Computed values

sodium dysprosium oxide (NaDyO2) (#166) / r2SCAN+rVV10, without spin-orbit coupling, averaged at 300 K, over all directions / mean hole effective mass mh* 3.00 m₀
samarium rhenium oxide (Sm6ReO12) (#148) / r2SCAN / E_form -3.37 eV atom⁻¹